Calculated properties

HfGeO4 (P-421m) by DFT (PBEsol) → CBM effective mass 0.41 mₑ
ordered GaTe0.25Se0.75 (No. 156), +0.75% shear strain between [1-100] and [0001] by DFT-LDA (remark: doubtful: the gap is so narrow that the bands may be inverted) → CBM effective mass 0.06 mₑ